Simulation summary

tetragonal BeHgTe₂ (space group I4̄2d)
functional: HSE
calculated E$_g$^dir: 1.89 eV
calculated band gap with SOC: 1.59 eV

Cd$_2$ZnBe$_7$Te$_{10}$ (cadmium zinc beryllium telluride) (space group P1)
functional: Boltzmann equation in r2SCAN+rVV10
ratio of coherence conductivity κ$_c$ to total lattice thermal conductivity κ$_L$ at 300 K (BTE with the r2SCAN functional): 1.36 %
lattice thermal conductivity anisotropy κ$_{max}$/κ$_{min}$ at 300 K (dispersion-corrected r2SCAN): 1
minimum over directions of the lattice thermal conductivity (LTC) at 300 K using r²SCAN with a dispersion correction: 8.41 W/(m K)
mean fractional phonon linewidth ⟨Γ/ω⟩ at T = 300 K from vdW-corrected r²SCAN: 0.7 %
orientation-averaged phonon thermal conductivity at 300 K from r²SCAN Boltzmann transport calculations: 8.57 W/(m K)

Ag2AlBTe4 (space group I-4), temperature: 300
functional: Boltzmann equation in PET-MAD, on a structure that the potential relaxed and DFT didn't
ratio of coherences' conductivity κ$_C$ to total lattice thermal conductivity at 300 K (Boltzmann equation, machine-learned force field): 4.90 %
relative contribution of four-phonon processes to the scattering of heat-carrying modes at 300 K, from the Boltzmann transport equation with a machine-learned potential: 12.9 %
mean free path above which phonons carry half of the heat at 300 K (Boltzmann transport, machine-learned potential): 57.9 nm
lattice thermal conductivity κ$_a$ at 300 K (Boltzmann transport, ML potential): 1.93 W/(m K)
κ$_L$ along b at 300 K (BTE, MLIP): 1.93 W/(m K)
c-axis κ$_{lat}$ at 300 K from Boltzmann transport with a machine-learned force field: 1.79 W/(m K)

Ti$_3$AlSi$_3$O$_{12}$N (space group R3)
functional: r2SCAN, for one domain at 0 K
absolute value of the piezoelectric charge constant d$_{33}$ along the c axis: 0.2 pC/N

SnMoO$_4$ (tin molybdenum oxide) (space group Pnna)
functional: r²SCAN
heat of formation: -1.9 eV per atom

Cd2B9N9 (space group P-6)
functional: r²SCAN
magnetic moment: 0.0 Bohr magnetons per atom

Th$_3$N$_2$ (thorium nitride) (space group P-3m1)
functional: r²SCAN
crystallographic density D$_x$: 11.72 g/cm^3
E$_{coh}$: 6.81 eV per atom
N(E$_F$): 0.709 per eV per atom

BeLi$_2$GeS$_4$ (space group I-4)
functional: r²SCAN
r2SCAN-calculated ε$_{inf}$: 4.64

CdV$_2$O$_6$ (cadmium vanadium oxide) (space group Pbcn)
functional: r2SCAN+U
calculated electronic band gap: 2.7 eV

MnTi$_2$O$_6$ (manganese titanium oxide) (space group Pnnm)
functional: HSE06, on the structure from r2SCAN
ε$_{inf}$: 6.71

Re-Pt compound RePt$_2$ (space group P-3m1)
functional: DFT-LDA
heat of formation: -0.1 eV per atom

RbPrS$_2$ (rubidium praseodymium sulfide) (space group R-3m)
functional: r2SCAN+rVV10
shear modulus μ: 27 GPa
Young modulus: 66 GPa